Computed values

| compound | case | functional | remark | ⁶⁷Zn quadrupolar coupling constant C_Q [MHz] |
|---|---|---|---|---|
| a-InGaZnO4 (cooling rate 270 K/ps) | Zn atom (bonded to 4 O; 3.73 Å from the defect) at an O vacancy holding one H (charge +1; as H on metal; the missing O was bonded to 2 In and 2 Ga; nearest metals Ga at 1.9 Å, In at 2.2 Å, Ga at 2.6 Å, In at 2.8 Å and In at 3.5 Å) | LAK on r²SCAN geometries | such values missed their lab check; a learned potential made the glass; the sign means little, as η is near 1 | 13.2 |